Simulation summary

ordered In0.375Ga0.625P (Amm2), V_Ga⁰ defect (site 2 of 3), 32-atom simulation cell, with respect to the elemental phases
functional: HSE
remark: doubtful: it includes the strain energy of another functional's geometry
E_form: 5.29 eV

Al6PAs5 (P-4m2), V_Al⁰ defect (site 3 of 3), 48-atom simulation cell, with respect to the elemental phases
functional: HSE
remark: doubtful: it includes the strain energy of another functional's geometry
E_form: 4.06 eV

Ti4VCrN6 (titanium vanadium chromium nitride) (C2/m), v_N⁰ defect (next to 1 Cr, 3 Ti and 2 V), 24-atom simulation cell, with respect to the elemental phases
functional: LDA
remark: doubtful: it includes the strain energy of another functional's geometry
E_form: 2.98 eV

intermetallic Mg3ZrIr4 (Im-3m), Ir_Zr⁰ defect, 32-atom simulation cell, with respect to the elemental phases
functional: vdW-DF-cx
remark: doubtful: it includes the strain energy of another functional's geometry
E_form: 3.52 eV

ordered Cu3In0.5Ga0.5 (P-6m2), V_Cu⁰ defect (site 1 of 2), 24-atom simulation cell, with respect to the elemental phases
functional: MACE-MPA-0 (machine-learned potential)
E_form: 0.57 eV

Cd4Hg2S5Te (C222), F_i⁰ defect, 24-atom simulation cell, with respect to the elemental phases
functional: PET-MAD-S 1.6 (machine-learned potential)
E_form: -2.29 eV

Ba5Ge2Bi (I4/mcm), V_Ba⁰ defect (8-fold site), 32-atom simulation cell, with respect to the elemental phases
functional: GGA-PBEsol
E_form: 1.39 eV

In8P4As3Sb (P3m1), In_P⁰ defect (site 4 of 4), 48-atom simulation cell, with respect to the elemental phases
functional: r²SCAN
remark: doubtful
E_form: 2.15 eV

Y2Sc2GaN5 (R3m), neutral N interstitial, 30-atom cell, from the pure elements
functional: mBEEF
remark: doubtful: it includes the strain energy of another functional's geometry
E_form: 2.42 eV

ordered InP0.5Sb0.5 (Pm), V_Sb⁰ defect (site 2 of 3), 24-atom simulation cell, with respect to the elemental phases
functional: PET-OMAD-S (machine-learned potential)
E_form: 2.01 eV

CrPd6In (P4/mmm), neutral In-on-Cr antisite, 32-atom cell, from the pure elements
functional: LDA
remark: doubtful: it includes the strain energy of another functional's geometry
E_form: -1.66 eV

intermetallic BaZnIn6 (P4/mmm), Ba_i⁰ defect, 32-atom simulation cell, with respect to the elemental phases
functional: r²SCAN
E_form: 1.50 eV

Cd3ZnSSe3 (Pm), Zn_Cd⁰ defect (site 3 of 3), 32-atom simulation cell, with respect to the elemental phases
functional: PET-OMAD-S (machine-learned potential)
E_form: -0.11 eV

LuFe4B (lutetium iron boride) (P6/mmm), V_Lu⁰ defect (20-fold site), 36-atom simulation cell, with respect to the elemental phases
functional: r²SCAN
E_form: 5.09 eV

MgMn2Te4 (magnesium manganese telluride) (I41/amd), Mn_Mg⁰ defect, 28-atom simulation cell, with respect to the elemental phases
functional: GGA-PBEsol
E_form: 1.61 eV

intermetallic Ti2NbRu6Al3 (P-3m1), Al_Ru⁰ defect (next to 4 Al, 1 Nb and 3 Ti), 36-atom simulation cell, with respect to the elemental phases
functional: GGA-PBEsol
E_form: 0.22 eV